DFT results

orthorhombic Hf<sub>2</sub>Os<sub>2</sub>PdPtSb<sub>4</sub>Zr<sub>2</sub>(100) slab in Pmm2, orthorhombic by r2SCAN (remark: may be polar) -> surface energy γ 1.71 J/m²
monoclinic Ga<sub>5</sub>KTe<sub>8</sub>(001) slab in P2, monoclinic by r2SCAN -> valence band maximum below the vacuum level 3.14 eV
monoclinic AgAu<sub>3</sub>Ti in Cm, monoclinic by LDA -> bulk modulus B<sub>0</sub> 182 GPa
cubic NbRu<sub>2</sub>Ti in Fm-3m, cubic by linear response in PBEsol -> electron-phonon coupling constant λ 1.38
cubic P<sub>4</sub>PdSi<sub>3</sub> in P-43m, cubic by r2SCAN -> formation energy from the elements -0.20 eV per atom
CuIn3Se5 in P1 by r²SCAN+rVV10 -> magnetic moment per atom 0.00 μ_B/atom
Te3S in P3121 by r²SCAN+rVV10 -> volume per atom 31.4 A^3/atom
monoclinic O<sub>6</sub>Si<sub>2</sub>W in C2/c, monoclinic by r²SCAN+U, with HSE06's ε∞ -> static ε<sub>r</sub> 7.7
YZrN2 in R-3m, spin-orbit: if heavy by r²SCAN with the coupling to phonons -> γ (r2SCAN, with SOC correction if any) 3.20 mJ/(mol K²)
tetragonal La<sub>3</sub>Pd<sub>4</sub>Y<sub>5</sub> in P4/mmm, tetragonal by r2SCAN -> magnetic moment per atom 0.00 μ_B/atom
trigonal Be<sub>7</sub>SnTe<sub>8</sub> in P3m1, trigonal by HSE06 -> calculated E<sub>g</sub> 1.01 eV
triclinic Al<sub>5</sub>As<sub>2</sub>Ga<sub>2</sub>In<sub>3</sub>Sb<sub>8</sub> in P1, triclinic by r²SCAN, on the structure from r²SCAN -> ε<sub>∞</sub> (r2SCAN) 11.89